| Formula | Symmetry | Functional | Average formation energy E_f for a vacancy set [eV] |
|---|---|---|---|
| GdFe4Al8 | I4/mmm | DFT-r2SCAN | 1.94 |